Simulation summary

N on O's site near the interface of amorphous Al2O3 on ZnO(11-20), located in ZnO, interface 1 at a distance of 2.3 Å; HSE06 (remark: one site in one model; this method missed its lab check); thermodynamic charge transition level ε(+3/+2) referenced to the ZnO valence band maximum: 0.51 eV; thermodynamic charge transition level ε(+2/0) referenced to the ZnO valence band maximum: 1.41 eV; thermodynamic charge transition level ε(0/-1) referenced to the ZnO valence band maximum: 1.56 eV